First-principles data

r2SCAN meta-GGA run on Au2 Ge2 La3 (space group C2/m) finished: Ge–Ge nearest-neighbor distance = 2.69 Å, closest Au–Ge contact distance = 2.71 Å, closest La–Au contact distance = 3.13 Å
r2SCAN meta-GGA run on Al8 Hf3 Y1 (space group R3m) finished: Al–Al nearest-neighbor distance = 2.63 Å, closest Hf–Al contact distance = 3.06 Å, closest Y–Al contact distance = 3.12 Å
r2SCAN meta-GGA run on ScPt2Ga (space group P63/mmc) finished: closest Pt–Ga contact distance = 2.58 Å, closest Sc–Pt contact distance = 2.83 Å
r2SCAN+rVV10 run on Ac3 K4 Np1 Te8 (space group R-3m) finished: closest Np–Te contact distance = 3.22 Å, closest Ac–Te contact distance = 3.32 Å, closest K–Te contact distance = 3.51 Å
r2SCAN meta-GGA run on ordered Ba0.25Sr0.25Ca0.5Au (space group R-3m) finished: closest Ca–Au contact distance = 3.01 Å, closest Sr–Au contact distance = 3.21 Å, closest Ba–Au contact distance = 3.50 Å
r2SCAN+U+rVV10 run on Br8 Na3 Tl3 V1 (space group R-3m) finished: closest V–Br contact distance = 2.70 Å, closest Na–Br contact distance = 2.93 Å, closest Tl–Br contact distance = 3.28 Å
r2SCAN+U run on NdNiO3 (space group Pnma) finished: closest Ni–O contact distance = 1.95 Å, closest Nd–O contact distance = 2.37 Å
r2SCAN+rVV10 run on Rb3Hg2Cl5F2 (space group I4/mmm) finished: closest Hg–F contact distance = 2.20 Å, closest Rb–F contact distance = 2.61 Å, closest Hg–Cl contact distance = 2.63 Å, closest Rb–Cl contact distance = 3.34 Å
r2SCAN meta-GGA run on V3Ru7 (space group Immm) finished: closest V–Ru contact distance = 2.41 Å, Ru–Ru nearest-neighbor distance = 2.65 Å
r2SCAN+rVV10 run on C13H11IN2O4S (space group P-1) finished: closest H–N contact distance = 1.02 Å, closest C–H contact distance = 1.08 Å, closest O–N contact distance = 1.23 Å, C–C nearest-neighbor distance = 1.38 Å, closest O–S contact distance = 1.43 Å, closest C–I contact distance = 2.10 Å
r2SCAN meta-GGA run on Pa2Ru6P (space group Fm-3m) finished: closest Ru–P contact distance = 2.21 Å, closest Pa–Ru contact distance = 2.95 Å
r2SCAN meta-GGA run on Ac1 O3 Pd1 Rb1 (space group C2/m) finished: closest Pd–O contact distance = 2.04 Å, closest Ac–O contact distance = 2.51 Å, closest Rb–O contact distance = 2.90 Å
r2SCAN meta-GGA run on Li2Cr2O7·2H2O (space group C2/c) finished: closest O–H contact distance = 0.98 Å, closest Cr–O contact distance = 1.59 Å, closest Li–O contact distance = 2.00 Å
r2SCAN meta-GGA run on Al1 As3 O9 (space group Cc) finished: closest As–O contact distance = 1.63 Å, closest Al–O contact distance = 1.88 Å
r2SCAN+rVV10 run on Cl6 Mg1 Pu1 Rb1 (space group P-31c) finished: closest Mg–Cl contact distance = 2.51 Å, closest Pu–Cl contact distance = 2.73 Å, closest Rb–Cl contact distance = 3.23 Å
r2SCAN+rVV10 run on Cr2 Se6 Ta1 Tl2 (space group C2/m) finished: closest Cr–Se contact distance = 2.56 Å, closest Ta–Se contact distance = 2.59 Å, closest Tl–Se contact distance = 3.22 Å
r2SCAN meta-GGA run on Ca1 Mg4 Si2 (space group P42/mnm) finished: closest Mg–Si contact distance = 2.74 Å, closest Ca–Si contact distance = 3.26 Å
r2SCAN meta-GGA run on YZrMn4Ge4 (space group P4/mmm) finished: Ge–Ge nearest-neighbor distance = 2.42 Å, closest Mn–Ge contact distance = 2.48 Å, closest Zr–Ge contact distance = 3.05 Å, closest Y–Ge contact distance = 3.08 Å
r2SCAN+U run on ordered Ba0.25Sr0.75MoO3 (space group P4/nmm) finished: closest Mo–O contact distance = 1.89 Å, closest Sr–O contact distance = 2.80 Å, closest Ba–O contact distance = 2.88 Å
r2SCAN+rVV10 run on Rb2LiSbCl6 (space group Fm-3m) finished: closest Li–Cl contact distance = 2.51 Å, closest Sb–Cl contact distance = 2.63 Å, closest Rb–Cl contact distance = 3.64 Å
r2SCAN meta-GGA run on ZnSe (space group P42/mnm) finished: closest Zn–Se contact distance = 2.43 Å
r2SCAN+rVV10 run on Au2 Sb3 (space group R-3m) finished: closest Au–Sb contact distance = 2.74 Å
r2SCAN meta-GGA run on C2 Ga2 Hf1 Nb3 (space group P3m1) finished: closest Nb–C contact distance = 2.19 Å, closest Hf–C contact distance = 2.23 Å, closest Nb–Ga contact distance = 2.82 Å
r2SCAN meta-GGA run on Hf1 Pd1 Sb1 (space group Pnma) finished: closest Pd–Sb contact distance = 2.65 Å, closest Hf–Sb contact distance = 2.93 Å
r2SCAN meta-GGA run on Ga4 Sn3 Sr11 (space group Fm-3m) finished: Ga–Ga nearest-neighbor distance = 2.71 Å, closest Sr–Ga contact distance = 3.38 Å, closest Sr–Sn contact distance = 3.51 Å, Sr–Sr nearest-neighbor distance = 3.90 Å
r2SCAN meta-GGA run on Al4 Ir1 La2 Rh1 (space group Amm2) finished: closest Ir–Al contact distance = 2.55 Å, closest Rh–Al contact distance = 2.57 Å, closest La–Rh contact distance = 2.84 Å, closest La–Ir contact distance = 2.89 Å
r2SCAN+rVV10 run on Gd1 Rb1 S1 Se1 (space group R3m) finished: closest Gd–S contact distance = 2.80 Å, closest Gd–Se contact distance = 2.90 Å, closest Rb–S contact distance = 3.34 Å
r2SCAN meta-GGA run on Al3 Ca2 Ir2 Zn1 (space group Cm) finished: closest Ir–Al contact distance = 2.49 Å, closest Ir–Zn contact distance = 2.57 Å, closest Ca–Ir contact distance = 2.90 Å
r2SCAN+rVV10 run on Y2SbSe (space group Pmmn) finished: closest Y–Se contact distance = 2.91 Å, closest Y–Sb contact distance = 2.99 Å
r2SCAN meta-GGA run on P3 S2 Sn1 Y6 (space group C2/m) finished: closest Y–P contact distance = 2.76 Å, closest Y–S contact distance = 2.83 Å, closest Y–Sn contact distance = 2.97 Å
r2SCAN+rVV10 run on Ba2 Np1 Sc1 Se6 (space group P21/c) finished: closest Sc–Se contact distance = 2.66 Å, closest Np–Se contact distance = 2.72 Å, closest Ba–Se contact distance = 3.27 Å
r2SCAN meta-GGA run on Ag12 Ga1 Zn3 (space group P4/mmm) finished: Ag–Ag nearest-neighbor distance = 2.85 Å, closest Ag–Zn contact distance = 2.85 Å, closest Ag–Ga contact distance = 2.86 Å